r²SCAN gives Zr2Ta2C3 in C2/m a heat of formation of -0.9 eV atom⁻¹.
r²SCAN gives MnHf4Sb2 in I4/mcm a heat of formation of -0.5 eV atom⁻¹.
r²SCAN gives PuLi2N2 in P-3m1 a heat of formation of -1.1 eV atom⁻¹.
r²SCAN predicts that MgScAcGe2 in I-4m2 has a heat of formation of -0.8 eV atom⁻¹.
r²SCAN predicts that CoV11 in Immm has a heat of formation of 0.0 eV atom⁻¹.
r²SCAN gives NiVTi in P4/nmm a heat of formation of -0.2 eV atom⁻¹.
r²SCAN+rVV10 predicts that CeK3P2 in Ibam has a heat of formation of -0.7 eV atom⁻¹.
r²SCAN predicts that GaFe8Zr3 in P3m1 has a heat of formation of -0.2 eV atom⁻¹.